## CN4Si2 in Aea2, orthorhombic, Sb at the Si position
DFT-r2SCAN results
remark: this charge state isn't settled
net atomic charge of Sb from Bader analysis, defect charge state -3: 1.67 e

## zinc-blende InP, Sb at the P position
r2SCAN+rVV10 results
net atomic charge of Sb from Bader analysis, defect charge state 0: -0.58 e

## Al7GaN8 in Cm, monoclinic, Sb at the Ga position, chemically ordered alloy
DFT-r2SCAN results
net atomic charge of Sb from Bader analysis, defect charge state +2: 2.41 e
net atomic charge of Sb from Bader analysis, defect charge state +1: 1.88 e
net atomic charge of Sb from Bader analysis, defect charge state 0: 1.49 e
net atomic charge of Sb from Bader analysis, defect charge state -1: 0.93 e
net atomic charge of Sb from Bader analysis, defect charge state -2: 0.33 e

## O4SnZn2 in P4122, tetragonal, Sb at the Sn position
DFT-r2SCAN results
net atomic charge of Sb from Bader analysis, defect charge state +1: 3.04 e

## anatase TiO2 in I41/amd, Sb on Ti's site
DFT-r2SCAN results
net atomic charge of Sb from Bader analysis, defect charge state +1: 3.18 e

## trigonal Te in P3121, trigonal, Sb substitutional
r2SCAN+rVV10 results
net atomic charge of Sb from Bader analysis, defect charge state -1: 0.33 e

## zinc-blende ZnS in F-43m, Sb on S's site
DFT-r2SCAN results
remark: this charge state isn't settled
net atomic charge of Sb from Bader analysis, defect charge state +2: 0.12 e

## wurtzite BeO in P63mc, hexagonal, Sb at the Be position
DFT-r2SCAN results
net atomic charge of Sb from Bader analysis, defect charge state -3: -0.60 e
net atomic charge of Sb from Bader analysis, defect charge state -4: -1.20 e
net atomic charge of Sb from Bader analysis, defect charge state -5: -1.89 e